antimony oxysulfide (Sb$_{2}$OS$_{2}$), two-dimensional (2D) nanosheet, uniaxial ΔL/L$_{0}$ = +2.4% along the in-plane direction orthogonal to a shortest lattice vector; HSE06; electron affinity 3.14 eV
ReCu2Cl6 in R-3; r²SCAN+rVV10 (remark: not the ground state; doubtful); lowest optical phonon at the zone centre (negative if imaginary) 52.54 cm⁻¹
marcasite-type nickel diarsenide, biaxially strained by +1.6% in the (001) plane; LDA (VWN); density of states within about 0.2 eV of the Fermi level 0.414 states/eV per atom
Pb2TlTaO6 in Fm-3m; SevenNet-l3i5 (machine-learned potential) (remark: without LO-TO splitting); highest zone-center phonon frequency 802 cm-1
GaAl$_{2}$InSe$_{6}$, two-dimensional (2D) nanosheet, isotropic in-plane strain of +1.2%; optB88-vdW; theoretical band gap 0.60 eV
AuAgK$_{4}$P$_{2}$ in C2/m, C2/m site ordering, fraction of unlike pairs = 33%; PBEsol; energy relative to the C2/m order with 100% unlike pairs 1.331 meV/atom
L12 Cu$_{3}$Fe in Pm$\bar{3}$m; PBE (remark: not the ground state); lowest optical phonon at the zone centre (negative if imaginary) 152.2 cm⁻¹
Sc$_{2}$YN$_{3}$ in I4/mmm, biaxially strained by +2.4% in the (001) plane; HSEsol; theoretical band gap 0.95 eV
MoWS$_{3}$Se in P3m1, under uniaxial strain of -2.4% in the [0001] direction; PBE+D3(BJ); mean transverse strain 0.123 %
Zn$_{3}$HgS$_{4}$ in P3m1; r2SCAN; lattice constant a 3.879 Å; lattice constant c 12.92 Å; density 5.178 g/cm³; mean distance to the nearest neighbour 2.355 Å
Ga$_{2}$Ag$_{2}$SSe$_{3}$ in P3m1, in the In$_{2}$Ga$_{2}$SSe$_{3}$ lattice; r²SCAN+D4; density of states within about 0.2 eV of the Fermi level 0.404 states/eV per atom
CdHg$_{4}$SeTe$_{4}$ in R3m; Stillinger-Weber (force field); lowest optical phonon at the zone centre (negative if imaginary) 23.51 cm⁻¹
Al3PAs2 in P3m1, +4.5% shear strain between [11-20] and [0001]; GLLB-SC; hole mass (harmonic mean over directions) 0.329 m_e
Sn$_{2}$CuAuNi$_{4}$ in R$\bar{3}$m, biaxially strained by +4.5% in the (0001) plane; PET-OMat-S (machine-learned potential); energy relative to the unstrained cell 42.79 meV/atom; mean in-plane stress, positive in tension 10.13 GPa
TaVC$_{2}$ in P$\bar{6}$, under an applied pressure of 15 GPa; PBEsol; lattice constant a 4.864 Å; lattice constant c 5.803 Å; density 10.72 g/cm³; mean distance to the nearest neighbour 2.027 Å; shortest distance from V to its first shell of neighbours 1.976 Å; longest distance from V to its first shell of neighbours 2.050 Å
body-centered cubic ruthenium; LDA (remark: doubtful: the cell is unstable against strain in DFT); elastic constant C11 71.68 GPa; elastic constant C12 464.6 GPa; elastic constant C44 207.4 GPa
AlInIr$_{2}$Sc$_{4}$ in Pmmm; PET-OMat-S (machine-learned potential) (remark: without LO-TO splitting); highest zone-center phonon frequency 299 cm-1
SrEuTi2O6 in Fm-3m, at 12 GPa; PBEsol; volume 11.1 Å³/atom
GeSiN$_{2}$O in Cc; HSE06@PBE; theoretical smallest direct gap 5.619 eV
bazirite (barium zirconium silicate), biaxially strained by -1.5% in the (0001) plane; PBE; energy relative to the unstrained cell 3.484 meV/atom; mean in-plane stress, positive in tension -2.483 GPa
MoSSe in P-3m1; rev-vdW-DF2; elastic constant C33 51.96 GPa; elastic constant C44 14.56 GPa; Poisson's ratio (Hill average) 0.228
silver iodate (AgIO$_{3}$) in P6$_{3}$; PBE; mean electron effective mass 0.84 m_e
Mg2TiGeO6 in R3, +1% biaxial strain in the (0001) plane; PBEsol; lattice constant a 5.067 Å; lattice constant c 13.67 Å; density 4.344 g/cm³; mean distance to the nearest neighbour 1.912 Å; shortest distance from Ge to its first shell of neighbours 1.862 Å; longest distance from Ge to its first shell of neighbours 1.999 Å
MgZnSe2 in P3m1; PBE+D3(BJ); hole mass (harmonic mean over directions) 0.345 m_e